Calculated properties

Crystal & System & Theory & Remark & E$_{B}$(F 1s) (adsorbate-free surface E$_{vac}$ = 0, calibrated to one experimental line) [eV] \\
\hline
amorphous HfO$_{2}$ surface at a coverage of 6.7 OH per nm² & F atom (bonded to Si, and to Hf of the surface) of intact adsorbed SiMe3F, at a coverage of 0.84/nm² & PBEsol ΔSCF on r²SCAN+rVV10 geometries & its lab check passed, but had no case like this; one small patch, and a learned potential made the glass & 691.45 \\